product adduct of the vapor-phase abstraction step MoO2F2 + SiH3 → MoO2F + SiH3F, doublet
functional: ωB97M-V//ωB97X-D3(BJ)
remark: not checked against measurements
enthalpy change from the free reactants at 298 K: -140.5 kJ/mol

pre-reaction complex of the gas-phase ligand exchange HfF4 + AlH(CH3)2 → HfHF3 + Al(CH3)2F, singlet
functional: PW6B95-D3(BJ)//ωB97X-D3(BJ)
remark: not checked against measurements
enthalpy change from the free reactants at 298 K: -90.2 kJ/mol

reactant complex of the gas-phase reaction HfCp2Cl2 + cyclo[OSiH2OSiH2OSiH2] → Hf(OSiH2OSiH2OSiH2Cl)Cp2Cl, singlet; second reactant: a molecular model of a siloxane ring of three Si; surface modeled: silica
functional: PW6B95-D3(BJ)//ωB97X-D3(BJ)
remark: not checked against measurements
enthalpy change from the free reactants at 298 K: -34.0 kJ/mol

reactant complex of the gas-phase protolysis Si(CH3)3(N(CH3)2) + HCOOH → Si(CH3)2(N(CH3)2)(OCHO) + CH4, singlet
functional: PW6B95-D3(BJ)//ωB97X-D3(BJ)
remark: not checked against measurements
enthalpy change from the free reactants at 298 K: -44.3 kJ/mol